DFT results

According to r2SCAN+rVV10, benzaldehyde adsorbed on bare TiN(100) (non-dissociative adsorption, θ = 0.86 nm⁻²) has a shortest bond from adsorbate C to surface Ti of 2.54 Å, a shortest bond from adsorbate O to surface Ti of 1.95 Å, a maximum adsorption-induced C–O bond length change of 0.131 Å, a largest Δd(C-C) on adsorption of -0.075 Å and a maximum adsorption-induced C–H bond length change of -0.018 Å.